Simulation summary

At the HSE06 level, a neutral native tellurium interstitial in CdHg₂ZnTe₄ (P4̄m2, No. 115) (32-atom simulation cell) shows a maximum atomic displacement in the host lattice of 1.437 Å.

At the r²SCAN level, a neutral native germanium interstitial in Cu₂Ge (P4/nmm, No. 129) (24-atom simulation cell) shows a maximum atomic displacement in the host lattice of 2.100 Å.

According to r²SCAN, a neutral Te interstitial in Pd2Te3 (P-3m1) (30-atom cell) has a maximum atomic displacement in the host lattice of 2.444 Å.

According to r²SCAN, a neutral interstitial nitrogen atom in NbSi₂ (P3₁12, No. 151) (27-atom simulation cell) has a maximum atomic displacement in the host lattice of 0.321 Å.

At the HSE06 level, a neutral O vacancy (next to 2 Hf) in SrSnHf2O6 (R3) (30-atom cell) shows a maximum atomic displacement in the host lattice of 0.645 Å.

At the r²SCAN level, a neutral native vanadium interstitial in V₄AgTe₈ (I4̄m2, No. 119) (26-atom simulation cell) shows a maximum atomic displacement in the host lattice of 0.243 Å.

According to r²SCAN, a neutral native yttrium interstitial in Mg₃Y₃PdCuGa (P3, No. 143) (27-atom simulation cell) has a maximum atomic displacement in the host lattice of 0.967 Å.

According to r²SCAN, a neutral native silver interstitial in KAgHfF₆ (P312, No. 149) (27-atom simulation cell) has a maximum atomic displacement in the host lattice of 0.885 Å.

At the r²SCAN level, a neutral interstitial oxygen atom in AgNiTe₂ (R3̄m, No. 166) (28-atom simulation cell) shows a maximum atomic displacement in the host lattice of 0.458 Å.

According to r²SCAN, a neutral Ne interstitial in Ca2ScPt7P3 (I-4m2) (26-atom cell) has a maximum atomic displacement in the host lattice of 0.237 Å.

According to r²SCAN, a neutral interstitial carbon atom in Zn₃GeSb₄ (I4̄2m, No. 121) (32-atom simulation cell) has a maximum atomic displacement in the host lattice of 1.911 Å.

According to r²SCAN, a neutral interstitial carbon atom in Mg₄Au₃Bi (R3̄m, No. 166) (32-atom simulation cell) has a maximum atomic displacement in the host lattice of 1.009 Å.

According to r²SCAN, a neutral selenium-on-lead antisite (next to 6 Se) in Pb₃Sn₂SSe₄ (I4/mmm, No. 139) (30-atom simulation cell) (remark: doubtful: the cells may differ in a second way, such as a distortion that only some of them made, so their differences needn't come from the stated change) has a maximum atomic displacement in the host lattice of 0.368 Å.

According to r²SCAN, a neutral interstitial fluorine atom in ordered Sc₀.₅In₀.₅N (P4̄m2, No. 115) (32-atom simulation cell) has a maximum atomic displacement in the host lattice of 0.153 Å.

According to r²SCAN, a neutral aluminum-on-molybdenum antisite in Ti₄MoAl₃ (P4/mmm, No. 123) (32-atom simulation cell) has a maximum atomic displacement in the host lattice of 0.126 Å.

At the r²SCAN level, a neutral Sc interstitial in Sc2ZrS3 (P63/mmc) (36-atom cell) shows a maximum atomic displacement in the host lattice of 1.133 Å.